First-principles data

At the r²SCAN ΔSCF level, the V_O-Ge_Si associate in low quartz (silicon dioxide) (charge +2, atom: O with 3 Si at 1.77 to 1.82 Å, 1.8 Å from the defect) (remark: such values missed their lab check) shows a final-state contribution to the O 1s core-level shift relative to the perfect crystal of -0.39 eV.

At the PBEsol ΔSCF on HSE06 geometries level, an O atom (bonded to 3 Si at 1.80 to 1.86 Å; 4.7 Å from the defect's centre; 4.7 Å into the amorphous SiO2 from the interface) at an O vacancy (charge +2; 4.6 Å into the amorphous SiO2 from the interface) in a stack of o-Hf₀.₅Zr₀.₅O₂(100) on a-SiO₂ (remark: atoms' shifts narrowly missed their lab check; one small model of the interface; the alloy is an ordered stand-in; atoms move off their sites) shows a screening part of the defect-induced O 1s core-level shift (same atom, with vs. without the defect) of -0.46 eV.

At the r²SCAN ΔSCF on r²SCAN+rVV10 geometries level, an O atom (in C2H5O3Zn; bonded to 2 O) of the adsorbed product of the step O-ZnEt* + O3 → O-Zn(OOOEt)* (earlier: ZnEt2 binds at O-H and loses Et as C2H6) on hydroxylated w-ZnO(0001) with a bridging OH coverage of 5.6 nm⁻² (adsorbed at a surface density of 0.92 × 10¹⁴ per cm²) (remark: its lab check passed, but had no case like this; the slab has an unscreened polarization field; the product may have lower forms; less sure, as electrons probably drifted into a level that the hole pulls down) shows an O 1s final-state shift vs. the substrate line of 0.89 eV.

According to PBEsol ΔSCF on HSE06 geometries, an O atom (bonded to 1 Ga at 1.87 Å, 2 Zn at 2.04 to 2.17 Å and 1 In at 2.17 Å; 3.5 Å from the defect's centre; 4.1 Å into the amorphous InGaZnO4 from the interface) at interstitial H (charge +1; 4.7 Å into the amorphous InGaZnO4 from the interface) in a stack of amorphous InGaZnO₄ with an amorphous Al₂O₃ overlayer (remark: atoms' shifts narrowly missed their lab check; one small model of the interface; includes a wider rearrangement of the stack) has a screening part of the defect-induced O 1s core-level shift (same atom, with vs. without the defect) of -0.02 eV.

At the PBEsol ΔSCF on HSE06 geometries level, an O atom (bonded to 3 Al at 1.77 to 2.04 Å and 1 Zr at 2.76 Å; 2.4 Å from the defect's centre; 1.6 Å into the amorphous Al2O3 from the interface) at an O vacancy (charge +2; 0.3 Å into the amorphous Al2O3 from the interface) in a stack of amorphous Al₂O₃ with an amorphous ZrO₂ overlayer (remark: atoms' shifts narrowly missed their lab check; one small model of the interface; includes a wider rearrangement of the stack; atoms move off their sites; the defect has rebonded away from its first site) shows a screening part of the defect-induced O 1s core-level shift (same atom, with vs. without the defect) of -0.18 eV.